Relaxed structures from a DFT study of interstitial H near the interface of HfO2 on Si(001)

They can include metastable forms and reference structures, such as a clean host or a free molecule. Learned potentials proposed many of the starting structures, and made any amorphous part.

A periodic cell (H5Hf39O90Si104, net moment 1 μB), relaxed in r2SCAN:
238
Lattice="10.8885 0 0 0 10.8885 0 -0.3885 -0.5417 31.6355" pbc="T T T"
O 1.194 9.157 0.122
O 1.201 4.203 0.258
Si 7.627 8.375 0.376
Si 0.139 10.394 0.366
Si 5.347 10.706 0.423
H 2.542 0.579 0.465
Si 2.418 3.146 0.52
Si 7.445 3.157 0.731
Si 5.839 4.959 0.712
Si 10.856 5.21 0.65
Si 2.366 8.161 0.678
Si 1.461 1.166 1.456
Si 9.306 9.462 1.7
Si 6.528 1.321 1.842
Si 9.311 4.003 1.912
Si 3.989 4.111 1.944
Si 6.702 6.776 1.889
Si 3.911 9.473 1.854
Si 1.139 6.721 2.006
Si 8.003 -0.033 3.112
Si 10.73 2.599 3.146
Si 2.571 -0.023 3.194
Si 5.271 8.098 3.205
Si 10.622 8.144 3.207
Si 5.218 2.641 3.285
Si 2.587 5.42 3.297
Si 8.056 5.453 3.289
Si 9.362 1.288 4.531
Si 1.192 3.988 4.54
Si 1.149 9.512 4.529
Si 6.652 9.493 4.517
Si 3.877 1.299 4.634
Si 6.631 4.048 4.571
Si 3.916 6.793 4.629
Si 9.382 6.787 4.654
Si 5.293 -0.06 5.922
Si 10.695 -0.047 5.93
Si 8.009 2.675 5.904
Si 10.759 5.385 5.931
Si 2.519 8.158 5.923
Si 7.979 8.153 5.939
Si 2.526 2.673 5.962
Si 5.272 5.401 5.955
Si 1.162 1.314 7.297
Si 6.644 1.314 7.288
Si 3.903 4.039 7.314
Si 9.37 4.036 7.268
Si 1.206 6.76 7.308
Si 6.634 6.781 7.292
Si 3.91 9.489 7.278
Si 9.346 9.489 7.313
Si 2.551 -0.037 8.625
Si 8.015 5.415 8.614
Si 5.255 8.122 8.646
Si 7.99 -0.039 8.677
Si 5.278 2.672 8.658
Si 10.713 2.689 8.651
Si 2.56 5.407 8.688
Si 10.71 8.117 8.66
Si 3.887 1.31 10.01
Si 9.363 1.339 10.017
Si 1.18 4.034 10.037
Si 6.66 4.07 9.976
Si 9.355 6.744 10.023
Si 3.936 6.765 10.041
Si 1.212 9.488 9.99
Si 6.6 9.479 10.022
Si -0.129 -0.018 11.34
Si 8.018 2.74 11.347
Si 5.227 -0.046 11.382
Si 2.545 2.667 11.396
Si 5.308 5.387 11.379
Si 10.722 5.401 11.407
Si 2.563 8.141 11.369
Si 7.946 8.078 11.361
Si 6.581 1.419 12.628
Si 9.354 9.485 12.587
Si 3.938 4.024 12.728
Si 1.241 6.762 12.729
Si 1.196 1.315 12.796
Si 9.366 4.051 12.796
Si 6.625 6.719 12.809
Si 3.882 9.476 12.792
Si 7.989 0.038 13.809
Si 10.69 8.142 13.961
Si 5.273 2.689 14.136
Si 2.648 5.407 14.098
Si 5.221 8.077 14.144
Si 2.545 -0.038 14.196
Si -0.124 2.719 14.17
Si 7.998 5.363 14.209
Si 6.684 9.587 15.153
Si 9.241 1.314 15.302
Si 9.47 6.76 15.415
Si 1.121 9.413 15.433
Si 1.313 4.086 15.519
Si 3.965 1.298 15.568
Si 6.597 4.017 15.611
Si 3.924 6.718 15.642
Si 8.116 8.338 16.436
Si 10.329 10.597 16.559
Si 0.34 5.861 16.72
Si 1.985 7.613 16.663
Si 5.557 -0.02 16.751
Si 7.686 2.287 16.791
Si 2.914 2.958 16.893
Si 5.145 5.2 17.108
O 9.181 9.482 17.2
O 6.641 1.101 17.331
O 6.979 7.645 17.328
O 4.033 4.013 17.574
O 10.587 0.428 18.02
H 8.389 2.832 17.979
O 5.004 9.888 17.962
H 2.165 8.044 18.068
O -0.014 5.414 18.231
O 2.35 2.321 18.288
O 5.733 5.756 18.534
Hf 5.973 8.003 19.032
Hf 9.224 10.237 19.307
O 7.713 8.988 19.4
Hf 0.991 1.401 19.462
O 1.671 10.298 19.538
O 3.907 7.894 19.573
Hf 3.676 10.005 19.703
O 10.571 2.844 19.783
O 8.575 6.155 19.84
O 8.083 0.908 19.88
O 4.33 1.067 19.926
O 5.974 3.019 20.027
Hf 10.112 4.864 19.973
Hf 3.94 3.175 20.199
O 10.113 8.749 20.298
Hf 6.829 4.961 20.442
O 2.481 4.564 20.478
O 5.488 9.732 20.62
O 8.503 3.782 20.659
O 6.517 7.133 20.744
O 10.484 0.382 20.782
Hf 6.246 0.903 20.771
O 4.815 5.067 21.049
O 2.085 1.974 21.067
Hf 3.337 6.625 21.133
Hf 8.383 7.856 21.167
Hf 9.209 2.015 21.384
O 0.351 5.287 21.542
Hf 0.859 9.588 21.475
O 1.522 7.655 21.572
O 2.951 10.078 21.633
O 7.63 9.909 21.876
O 7.307 1.95 22.183
O 4.047 2.89 22.235
Hf 1.666 3.819 22.282
O 4.421 7.678 22.326
O 9.143 6.358 22.409
O 6.903 4.948 22.493
O 5.244 0.478 22.641
O -0.221 2.837 22.556
Hf 3.2 0.878 22.742
Hf 5.702 9.123 22.748
O 10.189 8.748 22.844
O 3.037 5.447 22.927
Hf 0.165 6.778 22.995
Hf 5.017 4.542 23.218
O 7.422 7.975 23.238
O 1.077 -0.232 23.261
O 9.228 0.785 23.391
O 2.044 2.272 23.682
Hf 8.627 9.771 23.709
Hf 7.843 6.021 24.011
Hf 0.213 1.494 24.089
Hf 6.79 1.501 24.097
O 0.87 5.056 24.058
O 1.643 7.749 24.338
O 5.976 3.257 24.407
O 6.688 10.369 24.424
O 3.309 -0.236 24.492
O 5.735 6.009 24.507
O 4.977 8.608 24.749
O 9.943 6.672 24.833
Hf 2.624 6.013 24.945
O 3.672 4.264 25.086
O 8.557 4.434 25.21
Hf 1.668 9.595 25.265
O 0.256 2.877 25.54
O 5.145 1.343 25.596
O 8.881 9.635 25.698
O 0.735 0.416 25.797
O 8.009 1.535 25.76
Hf 10.528 4.823 25.767
O 7.661 7.061 25.833
Hf 4.789 10.287 25.899
Hf 5.686 7.272 26.091
Hf 4.407 3.015 26.393
O 1.422 5.684 26.544
O 3.67 6.858 26.48
Hf 9.417 7.788 26.565
O 0.364 8.715 26.732
Hf 7.818 3.307 26.85
O 3.06 9.511 26.791
O 5.961 4.213 26.889
O 6.24 9.214 27.045
Hf 8.026 -0.118 27.306
O 2.527 2.715 27.327
Hf 0.497 1.848 27.361
O 9.793 3.407 27.362
O 9.9 6.012 27.508
O 4.51 0.341 27.941
O 9.834 0.517 27.86
O 7.117 1.718 28.016
Hf 2.352 6.707 28.113
O 6.134 6.751 28.105
O 8.906 8.917 28.204
O 1.447 0.247 28.552
O 4.751 2.973 28.746
O 7.84 4.342 28.745
O 3.695 5.325 28.67
Hf -0.053 9.736 28.672
Hf 3.138 9.962 28.822
Hf 5.875 4.908 28.876
Hf 10.11 4.654 29.023
O 1.661 8.492 29.006
O 0.554 3.005 29.09
Hf 2.528 3.66 29.132
O 6.95 -0.428 29.184
O 1.215 5.403 29.173
O 4.388 8.457 29.234
Hf 6.371 8.496 29.172
Hf 5.655 1.187 29.273
O 7.483 7.357 30.484
O 10.201 10.21 30.496
O 4.454 -0.019 30.635
O 2.814 2.51 30.737
O 5.366 4.857 30.795
H 7.266 2.275 30.886
O 9.769 5.151 30.916
H 2.657 6.928 31.181
O 6.084 9.018 31.577

A periodic cell (H5Hf39O90Si104, charge +1), relaxed in r2SCAN:
238
Lattice="10.8885 0 0 0 10.8885 0 -0.3885 -0.5417 31.6355" pbc="T T T"
O 1.344 9.333 0.141
O 1.217 4.151 0.239
Si 7.68 8.36 0.391
Si 0.172 10.454 0.415
Si 5.396 10.678 0.42
Si 2.39 3.034 0.533
Si 10.879 5.173 0.642
Si 7.46 3.162 0.715
Si 5.844 4.958 0.71
Si 2.405 8.198 0.675
Si 1.236 1.29 1.691
Si 9.346 9.456 1.709
Si 6.558 1.316 1.826
Si 9.32 4.002 1.914
Si 3.984 4.075 1.89
Si 6.714 6.773 1.888
Si 3.952 9.474 1.862
Si 1.153 6.728 1.957
Si 8.028 -0.036 3.11
Si 2.575 -0.009 3.167
Si 10.731 2.584 3.15
Si 2.601 5.413 3.25
Si 5.3 8.102 3.221
Si 10.651 8.129 3.205
Si 5.231 2.636 3.261
Si 8.07 5.449 3.286
Si 9.365 1.283 4.546
Si 1.206 3.997 4.524
Si 1.178 9.503 4.517
Si 6.68 9.496 4.523
Si 3.892 1.298 4.617
Si 6.64 4.042 4.56
Si 3.926 6.777 4.609
Si 9.398 6.782 4.651
Si 5.306 -0.06 5.913
Si 10.717 -0.057 5.921
Si 2.541 2.676 5.946
Si 8.014 2.671 5.903
Si 5.284 5.395 5.944
Si 10.774 5.38 5.925
Si 2.537 8.144 5.913
Si 8.002 8.149 5.94
Si 1.178 1.314 7.286
Si 6.653 1.312 7.286
Si 3.916 4.036 7.308
Si 9.38 4.034 7.263
Si 1.218 6.756 7.303
Si 6.646 6.777 7.284
Si 3.925 9.482 7.267
Si 9.367 9.485 7.312
Si 2.565 -0.041 8.615
Si 10.725 2.686 8.643
Si 8.027 5.412 8.609
Si 5.269 8.119 8.639
Si 8.004 -0.042 8.672
Si 5.289 2.67 8.656
Si 2.572 5.403 8.683
Si 10.726 8.112 8.66
Si 3.898 1.306 10.005
Si 9.375 1.338 10.012
Si 1.191 4.031 10.032
Si 6.671 4.068 9.974
Si 9.366 6.74 10.02
Si 3.948 6.763 10.036
Si 1.225 9.487 9.987
Si 6.613 9.476 10.017
Si -0.117 -0.02 11.337
Si 8.03 2.737 11.346
Si 5.239 -0.049 11.378
Si 2.554 2.663 11.392
Si 5.318 5.384 11.377
Si 10.733 5.397 11.404
Si 2.576 8.139 11.366
Si 7.957 8.075 11.357
Si 6.591 1.416 12.627
Si 9.364 9.484 12.583
Si 3.948 4.02 12.725
Si 1.253 6.759 12.726
Si 1.206 1.313 12.794
Si 9.377 4.048 12.795
Si 6.636 6.717 12.806
Si 3.894 9.475 12.791
Si 7.997 0.034 13.809
Si 10.7 8.141 13.955
Si 5.28 2.685 14.137
Si 2.658 5.402 14.098
Si 5.232 8.073 14.143
Si 2.555 -0.038 14.195
Si -0.114 2.716 14.171
Si 8.007 5.36 14.207
Si 6.691 9.585 15.157
Si 9.248 1.312 15.301
Si 9.48 6.76 15.409
Si 1.131 9.412 15.429
Si 1.323 4.082 15.524
Si 3.972 1.296 15.576
Si 6.605 4.013 15.611
Si 3.933 6.716 15.642
Si 8.129 8.338 16.434
Si 10.34 10.598 16.556
Si 0.349 5.864 16.712
Si 1.995 7.614 16.661
Si 5.565 -0.021 16.758
Si 7.693 2.283 16.791
Si 2.925 2.96 16.904
Si 5.154 5.198 17.108
O 9.191 9.484 17.208
O 6.651 1.096 17.343
O 7.003 7.649 17.345
O 4.044 4.014 17.598
O 10.599 0.432 18.022
H 8.396 2.83 17.978
O 5.014 9.889 17.984
H 2.171 8.046 18.067
O -0.011 5.423 18.228
O 2.373 2.332 18.318
O 5.744 5.759 18.538
Hf 5.973 8.009 19.023
Hf 9.228 10.239 19.297
O 7.703 9.007 19.421
Hf 0.991 1.402 19.459
O 3.905 7.895 19.588
O 1.668 10.299 19.555
Hf 3.672 10.003 19.71
O 10.575 2.849 19.793
O 8.086 0.908 19.882
O 8.579 6.174 19.853
O 4.323 1.065 19.951
O 5.963 3.023 20.025
Hf 10.112 4.874 19.958
Hf 3.931 3.174 20.177
O 10.109 8.755 20.301
Hf 6.815 4.971 20.423
O 2.472 4.564 20.488
O 8.494 3.793 20.638
O 5.47 9.737 20.648
O 6.508 7.141 20.743
O 10.483 0.389 20.792
Hf 6.248 0.9 20.769
O 4.805 5.071 21.049
O 2.08 1.976 21.078
Hf 3.338 6.624 21.135
Hf 8.375 7.861 21.162
Hf 9.201 2.031 21.362
O 0.336 5.289 21.544
Hf 0.848 9.592 21.479
O 1.513 7.66 21.587
O 2.937 10.092 21.652
O 7.597 9.937 21.906
O 7.304 1.966 22.17
O 4.047 2.892 22.237
Hf 1.656 3.819 22.274
O 4.407 7.679 22.342
O 9.129 6.365 22.424
O 6.886 4.967 22.484
O -0.228 2.827 22.561
O 5.251 0.499 22.662
Hf 3.211 0.898 22.735
O 10.158 8.748 22.842
Hf 5.679 9.131 22.757
O 3.034 5.439 22.937
Hf 0.154 6.785 22.988
Hf 5.016 4.526 23.216
O 7.395 7.984 23.244
O 1.044 -0.268 23.307
O 9.199 0.788 23.413
O 2.033 2.264 23.684
Hf 8.605 9.77 23.714
Hf 7.806 6.033 23.995
Hf 0.202 1.478 24.067
Hf 6.787 1.504 24.071
O 0.856 5.07 24.057
O 6.038 3.276 24.403
O 1.634 7.751 24.365
O 3.303 -0.232 24.501
O 5.697 6.011 24.52
O 6.661 10.377 24.464
O 9.933 6.693 24.841
O 4.949 8.612 24.778
Hf 2.621 6.006 24.938
O 3.653 4.236 25.1
O 8.528 4.46 25.203
Hf 1.67 9.604 25.267
O 0.206 2.894 25.497
O 5.113 1.377 25.598
Hf 10.494 4.846 25.746
O 8.868 9.64 25.717
O 0.761 0.447 25.843
O 8 1.527 25.772
O 7.636 7.068 25.832
Hf 4.793 10.309 25.902
Hf 5.661 7.275 26.103
Hf 4.333 2.998 26.437
O 1.398 5.661 26.534
O 3.646 6.842 26.506
Hf 9.394 7.783 26.544
Hf 7.747 3.323 26.802
O 0.334 8.742 26.759
O 3.05 9.53 26.82
O 5.888 4.203 26.901
O 6.268 9.241 27.053
Hf 7.996 -0.09 27.288
Hf 0.409 1.918 27.288
O 9.74 3.399 27.329
O 2.441 2.715 27.357
O 9.879 6.014 27.505
O 9.859 0.468 27.874
O 4.505 0.329 27.96
O 7.077 1.731 28.004
Hf 2.292 6.651 28.103
O 6.142 6.753 28.118
O 8.888 8.87 28.254
O 7.806 4.344 28.71
O 3.641 5.29 28.687
Hf -0.131 9.675 28.697
O 1.477 0.318 28.814
O 4.69 2.954 28.78
Hf 5.832 4.913 28.876
Hf 3.244 9.84 28.857
Hf 10.031 4.632 29.014
O 1.668 8.491 28.983
O 0.475 2.959 29.088
O 6.975 -0.406 29.193
Hf 2.461 3.626 29.175
O 1.162 5.354 29.17
Hf 6.501 8.488 29.188
Hf 5.646 1.187 29.293
O 4.49 8.435 29.27
H 1.419 0.899 29.596
O 7.58 7.352 30.497
O 10.228 10.233 30.523
O 4.443 -0.063 30.639
O 2.667 2.297 30.684
O 5.37 4.869 30.791
H 7.271 2.288 30.863
O 9.763 5.102 30.912
H 2.656 6.983 31.142
O 6.139 9.002 31.55

A periodic cell (H5Hf39O90Si104, net moment 1 μB), relaxed in r2SCAN:
238
Lattice="10.8885 0 0 0 10.8885 0 -0.3885 -0.5417 31.6355" pbc="T T T"
O 1.317 9.295 0.175
O 1.146 4.167 0.315
Si 7.598 8.34 0.363
Si 0.143 10.416 0.436
Si 5.334 10.687 0.415
Si 10.813 5.202 0.645
Si 7.43 3.138 0.715
Si 5.812 4.925 0.697
Si 2.388 8.174 0.693
Si 1.236 1.245 1.74
Si 9.29 9.417 1.681
Si 6.525 1.297 1.827
Si 9.275 3.998 1.913
Si 3.996 4.057 1.904
Si 6.668 6.749 1.88
Si 3.92 9.465 1.876
Si 1.12 6.714 1.97
Si 10.702 2.566 3.135
Si 7.997 10.823 3.096
Si 2.566 -0.032 3.204
Si 2.556 5.36 3.221
Si 5.267 8.079 3.219
Si 10.61 8.118 3.2
Si 5.209 2.62 3.268
Si 8.026 5.435 3.289
Si 9.336 1.264 4.529
Si 1.174 3.966 4.52
Si 1.144 9.484 4.522
Si 6.652 9.473 4.519
Si 3.883 1.283 4.635
Si 6.616 4.024 4.572
Si 3.888 6.736 4.586
Si 9.369 6.764 4.648
Si 5.291 -0.08 5.921
Si 10.688 -0.067 5.917
Si 7.997 2.65 5.902
Si 2.517 2.659 5.947
Si 5.252 5.377 5.94
Si 10.751 5.361 5.918
Si 2.509 8.115 5.902
Si 7.978 8.133 5.939
Si 1.154 1.297 7.284
Si 6.636 1.296 7.289
Si 3.89 4.021 7.309
Si 9.362 4.015 7.26
Si 1.193 6.737 7.3
Si 6.619 6.76 7.278
Si 3.9 9.457 7.259
Si 9.343 9.472 7.309
Si 2.545 -0.059 8.607
Si 10.707 2.672 8.643
Si 8.006 5.397 8.601
Si 5.248 8.104 8.636
Si 7.987 -0.055 8.674
Si 5.269 2.656 8.652
Si 2.55 5.39 8.683
Si 10.705 8.1 8.654
Si 3.879 1.291 9.998
Si 9.359 1.325 10.012
Si 1.173 4.018 10.032
Si 6.653 4.056 9.969
Si 9.345 6.728 10.013
Si 3.928 6.75 10.034
Si 1.207 9.473 9.982
Si 6.593 9.463 10.014
Si -0.131 -0.031 11.334
Si 8.014 2.729 11.341
Si 5.222 -0.059 11.374
Si 2.54 2.651 11.388
Si 5.303 5.375 11.373
Si 10.716 5.389 11.399
Si 2.559 8.13 11.363
Si 7.941 8.065 11.354
Si 6.577 1.408 12.621
Si 9.35 9.474 12.58
Si 3.933 4.012 12.719
Si 1.236 6.752 12.721
Si 1.193 1.303 12.791
Si 9.361 4.041 12.791
Si 6.621 6.709 12.803
Si 3.879 9.466 12.787
Si 7.987 0.029 13.803
Si 10.688 8.134 13.956
Si 5.271 2.681 14.13
Si 2.645 5.398 14.089
Si 5.22 8.069 14.139
Si 2.544 -0.046 14.193
Si -0.125 2.71 14.164
Si 7.996 5.356 14.204
Si 6.683 9.581 15.15
Si 9.24 1.306 15.296
Si 9.467 6.755 15.411
Si 1.119 9.407 15.43
Si 1.311 4.08 15.513
Si 3.963 1.293 15.564
Si 6.594 4.012 15.605
Si 3.921 6.71 15.634
Si 8.118 8.337 16.435
Si 10.33 10.595 16.559
Si 5.558 -0.021 16.747
Si 0.338 5.856 16.713
Si 1.984 7.606 16.658
Si 7.687 2.285 16.783
Si 2.915 2.957 16.888
Si 5.146 5.199 17.105
O 9.182 9.482 17.202
O 6.644 1.099 17.327
O 6.983 7.645 17.33
O 4.034 4.011 17.574
O 10.587 0.431 18.019
H 8.391 2.831 17.97
O 5.007 9.891 17.963
H 2.167 8.033 18.064
O -0.015 5.414 18.227
O 2.347 2.324 18.284
O 5.731 5.759 18.531
Hf 5.974 8.012 19.028
Hf 9.222 10.249 19.309
O 7.713 8.999 19.399
Hf 0.991 1.411 19.462
O 1.675 10.31 19.541
O 3.911 7.91 19.574
Hf 3.681 10.02 19.706
O 10.572 2.854 19.784
O 8.58 6.166 19.842
O 8.085 0.923 19.883
O 4.332 1.083 19.925
O 5.976 3.032 20.031
Hf 10.116 4.875 19.973
Hf 3.941 3.19 20.195
O 10.114 8.764 20.302
Hf 6.833 4.974 20.443
O 2.485 4.581 20.475
O 5.492 9.751 20.623
O 8.506 3.795 20.66
O 6.519 7.144 20.74
O 10.485 0.395 20.785
Hf 6.248 0.925 20.774
O 2.087 1.991 21.065
O 4.819 5.083 21.05
Hf 3.342 6.643 21.133
Hf 8.384 7.869 21.166
Hf 9.212 2.029 21.385
O 0.357 5.303 21.542
Hf 0.862 9.605 21.478
O 1.528 7.672 21.571
O 2.954 10.095 21.637
O 7.642 9.923 21.873
O 7.311 1.968 22.191
O 4.046 2.911 22.233
Hf 1.673 3.837 22.281
O 4.428 7.694 22.326
O 9.15 6.375 22.411
O 6.909 4.96 22.496
O 5.246 0.497 22.643
O -0.217 2.855 22.556
Hf 3.204 0.896 22.742
Hf 5.709 9.143 22.746
O 3.039 5.469 22.926
O 10.2 8.766 22.85
Hf 0.173 6.796 22.994
Hf 5.018 4.563 23.215
O 7.427 7.99 23.233
O 1.079 -0.209 23.264
O 9.231 0.805 23.398
O 2.049 2.292 23.683
Hf 8.633 9.788 23.708
Hf 7.853 6.037 24.014
Hf 0.217 1.518 24.091
Hf 6.803 1.517 24.107
O 0.877 5.078 24.061
O 1.65 7.773 24.338
O 5.954 3.265 24.414
O 6.701 10.387 24.413
O 3.312 -0.21 24.497
O 5.751 6.021 24.51
O 4.986 8.632 24.745
O 9.954 6.695 24.835
Hf 2.629 6.041 24.95
O 3.677 4.291 25.076
O 8.564 4.456 25.226
Hf 1.667 9.619 25.265
O 0.268 2.905 25.542
O 5.169 1.348 25.61
O 8.884 9.669 25.703
O 0.745 0.448 25.801
O 8.019 1.555 25.774
Hf 10.543 4.854 25.771
O 7.677 7.094 25.825
Hf 4.788 10.3 25.904
Hf 5.701 7.294 26.084
Hf 4.43 3.04 26.365
O 3.688 6.885 26.47
O 1.439 5.714 26.557
Hf 9.432 7.825 26.561
O 0.369 8.757 26.73
O 3.057 9.532 26.79
Hf 7.842 3.322 26.871
O 5.977 4.212 26.907
O 6.241 9.231 27.049
Hf 8.038 -0.1 27.324
O 2.569 2.736 27.325
Hf 0.522 1.877 27.357
O 9.816 3.439 27.373
O 9.918 6.053 27.509
O 9.844 0.555 27.883
O 4.518 0.349 27.952
O 7.121 1.729 28.036
Hf 2.398 6.748 28.129
O 6.155 6.764 28.09
O 8.921 8.947 28.208
O 1.453 0.271 28.562
O 7.863 4.363 28.748
O 3.742 5.349 28.651
Hf -0.056 9.762 28.703
O 4.765 2.985 28.799
Hf 3.134 9.979 28.822
Hf 5.906 4.929 28.887
O 0.613 3.086 29.048
Hf 10.155 4.71 29.015
O 1.647 8.521 29.013
Hf 2.597 3.687 29.132
O 6.946 -0.43 29.2
O 1.265 5.456 29.198
O 4.345 8.417 29.184
Hf 6.339 8.499 29.172
Hf 5.662 1.19 29.288
O 7.446 7.332 30.465
O 10.208 10.182 30.544
O 4.405 -0.055 30.629
H 0.347 1.479 30.701
O 2.714 2.467 30.738
O 5.355 4.871 30.793
H 7.274 2.257 30.873
O 9.757 5.167 30.903
H 2.662 6.96 31.176
Si 1.337 2.147 31.558
O 6.052 8.989 31.553

A periodic cell (H5Hf39O90Si104, net moment 1 μB), relaxed in r2SCAN:
238
Lattice="10.8885 0 0 0 10.8885 0 -0.3885 -0.5417 31.6355" pbc="T T T"
O 1.349 9.331 0.131
O 1.209 4.11 0.274
Si 7.67 8.361 0.383
Si 0.196 10.476 0.407
Si 5.392 10.691 0.44
Si 2.444 3.058 0.6
Si 7.474 3.153 0.749
Si 5.87 4.952 0.74
Si 0.026 5.184 0.691
Si 2.41 8.207 0.689
Si 1.268 1.293 1.712
Si 9.357 9.464 1.692
Si 6.566 1.311 1.858
Si 9.335 4.011 1.936
Si 6.727 6.781 1.903
Si 3.955 9.48 1.882
Si 4.016 4.102 1.953
Si 1.183 6.738 1.999
Si 8.047 -0.04 3.123
Si 2.585 -0.01 3.197
Si 10.752 2.588 3.166
Si 5.309 8.106 3.238
Si 10.653 8.139 3.214
Si 5.249 2.635 3.3
Si 2.623 5.431 3.301
Si 8.079 5.455 3.308
Si 1.183 9.504 4.541
Si 6.694 9.498 4.54
Si 3.902 1.298 4.649
Si 9.383 1.284 4.561
Si 1.22 4 4.552
Si 6.657 4.045 4.591
Si 3.948 6.792 4.65
Si 9.409 6.789 4.671
Si 5.32 -0.059 5.934
Si 10.726 -0.053 5.943
Si 8.034 2.669 5.923
Si 10.785 5.386 5.944
Si 2.547 8.151 5.939
Si 2.553 2.677 5.972
Si 5.301 5.399 5.973
Si 8.013 8.151 5.96
Si 1.188 1.314 7.311
Si 6.668 1.313 7.306
Si 3.929 4.039 7.333
Si 9.396 4.035 7.284
Si 1.23 6.757 7.326
Si 6.663 6.78 7.311
Si 3.938 9.486 7.292
Si 9.376 9.488 7.334
Si 2.577 -0.039 8.633
Si 8.044 5.413 8.627
Si 8.014 -0.041 8.689
Si 5.301 2.669 8.671
Si 10.735 2.686 8.663
Si 2.583 5.405 8.701
Si 5.279 8.118 8.658
Si 10.736 8.112 8.675
Si 3.909 1.307 10.022
Si 9.383 1.337 10.031
Si 1.202 4.032 10.05
Si 6.683 4.069 9.987
Si 9.381 6.74 10.04
Si 1.236 9.486 10.003
Si 6.623 9.478 10.036
Si 3.958 6.763 10.056
Si -0.11 -0.022 11.344
Si 5.246 -0.049 11.388
Si 2.566 2.661 11.401
Si 8.037 2.737 11.355
Si -0.141 5.398 11.416
Si 5.329 5.381 11.385
Si 2.584 8.135 11.377
Si 7.969 8.074 11.365
Si 6.595 1.417 12.635
Si 9.375 9.481 12.592
Si 3.962 4.014 12.733
Si 1.271 6.751 12.743
Si 1.214 1.31 12.801
Si 9.388 4.046 12.803
Si 6.648 6.714 12.813
Si 3.902 9.473 12.8
Si 8.005 0.033 13.796
Si 10.71 8.134 13.946
Si 5.286 2.678 14.137
Si 2.675 5.394 14.096
Si 5.24 8.067 14.141
Si 2.56 -0.041 14.195
Si -0.103 2.712 14.172
Si 8.016 5.356 14.206
Si 6.697 9.589 15.146
Si 9.249 1.308 15.294
Si 9.492 6.758 15.402
Si 1.131 9.408 15.423
Si 1.335 4.084 15.524
Si 3.977 1.29 15.578
Si 6.612 4.006 15.607
Si 3.946 6.705 15.643
Si 8.134 8.335 16.41
Si 10.338 10.591 16.536
Si 2.003 7.611 16.644
Si 5.575 -0.027 16.745
Si 0.36 5.867 16.701
Si 7.696 2.275 16.777
Si 2.935 2.96 16.897
Si 5.167 5.187 17.101
O 9.191 9.479 17.204
O 6.654 1.091 17.347
O 7.016 7.64 17.334
O 4.058 4.003 17.62
O 10.6 0.421 18.012
H 8.4 2.821 17.967
H 2.185 8.054 18.047
O 5.028 9.877 17.978
O -0.009 5.424 18.222
O 2.381 2.339 18.323
O 5.764 5.749 18.537
Hf 5.983 7.998 19
Hf 9.226 10.227 19.282
Hf 0.986 1.39 19.435
O 7.708 8.989 19.418
O 1.673 10.292 19.544
O 3.913 7.886 19.58
Hf 3.679 9.992 19.687
O 10.571 2.839 19.776
O 8.078 0.891 19.884
O 4.31 1.063 19.94
Hf 10.119 4.863 19.941
O 8.585 6.164 19.858
O 5.955 3.013 20.028
Hf 3.916 3.173 20.129
O 10.109 8.748 20.298
Hf 6.817 4.969 20.413
O 2.47 4.569 20.471
O 8.49 3.782 20.616
O 5.474 9.743 20.639
O 6.51 7.137 20.74
O 10.482 0.38 20.778
Hf 6.233 0.918 20.759
O 4.806 5.07 21.032
O 2.067 1.97 21.061
Hf 3.334 6.62 21.115
Hf 8.377 7.846 21.158
Hf 9.197 2.023 21.34
O 0.336 5.275 21.54
Hf 0.854 9.582 21.459
O 1.51 7.646 21.574
O 2.945 10.077 21.635
O 7.606 9.901 21.901
O 7.307 1.964 22.173
O 4.02 2.903 22.206
Hf 1.668 3.805 22.258
O 4.41 7.663 22.331
O 9.13 6.348 22.433
O -0.232 2.825 22.54
O 6.89 4.949 22.487
O 5.249 0.506 22.645
Hf 3.208 0.893 22.707
Hf 5.685 9.115 22.732
O 10.166 8.731 22.849
O 3.034 5.434 22.928
Hf 0.154 6.764 22.986
Hf 5.008 4.528 23.186
O 1.051 -0.268 23.273
O 7.396 7.958 23.251
O 9.19 0.778 23.411
O 2.033 2.257 23.673
Hf 8.607 9.755 23.701
Hf 0.194 1.48 24.039
Hf 7.821 6.011 24.012
Hf 6.79 1.494 24.076
O 0.869 5.046 24.063
O 1.649 7.736 24.334
O 5.949 3.237 24.39
O 6.649 10.366 24.438
O 3.313 -0.233 24.477
O 5.71 5.979 24.527
O 9.941 6.658 24.849
O 4.954 8.578 24.757
Hf 2.631 6.006 24.93
O 3.645 4.237 25.11
Hf 1.674 9.583 25.226
O 8.55 4.43 25.258
O 0.189 2.852 25.505
O 5.144 1.34 25.616
O 8.835 9.642 25.705
O 0.743 0.421 25.781
O 7.991 1.53 25.787
Hf 10.537 4.823 25.766
O 7.649 7.054 25.839
Hf 4.799 10.274 25.877
Hf 5.675 7.259 26.098
Hf 4.403 2.998 26.394
O 1.397 5.703 26.523
O 3.662 6.807 26.52
Hf 9.409 7.814 26.54
O 0.339 8.757 26.691
O 3.066 9.484 26.766
Hf 7.85 3.276 26.869
O 5.984 4.143 26.915
O 6.231 9.198 27.058
Hf 8.007 -0.13 27.323
Hf 0.497 1.781 27.28
O 2.447 2.722 27.37
O 9.879 3.419 27.418
O 9.881 6.064 27.551
O 4.501 0.32 27.95
O 9.833 0.503 27.858
O 7.129 1.719 28.07
Hf 2.327 6.623 28.114
O 6.121 6.72 28.122
O 8.91 8.915 28.218
O 1.449 0.208 28.532
O 3.698 5.283 28.73
Hf -0.062 9.714 28.69
O 4.707 2.945 28.761
O 7.869 4.355 28.765
Hf 3.137 9.901 28.778
Hf 5.858 4.891 28.892
Hf 9.965 4.722 29.034
O 1.634 8.418 28.958
O 1.199 5.188 29.073
O 6.94 -0.449 29.193
Hf 2.592 3.59 29.184
O 4.386 8.43 29.25
Hf 6.37 8.47 29.201
Hf 5.644 1.147 29.302
O 0.453 2.775 29.274
H 0.38 2.17 30.022
O 7.513 7.334 30.481
O 10.27 10.29 30.518
O 4.464 -0.04 30.656
O 2.761 2.383 30.76
O 5.408 4.821 30.801
H 7.264 2.279 30.892
O 9.853 5.167 30.947
H 2.652 6.975 31.157
O 6.113 8.995 31.554
